Computed values

Crystal & Space group & Case & Functional & Remark & Griffith work of fracture after relaxation (both fracture surfaces together) [J/m^2] \\
\hline
Cu & Fm$\bar{3}$m & (111) cleavage through a layer of substitutional Ni on Cu sites, nickel sheet concentration 4.52/nm², equivalent to 1 in every 4 primitive planar cells, neutral supercell, split at an interlayer distance of 2.06 Å & PBEsol on rescaled r2SCAN geometries & not checked against measurements & 3.48 \\